Computed values

tetragonal InMn₂Rh₃ [P4/mmm] / LAK (remark: doubtful) / index of refraction at 589 nm 2.881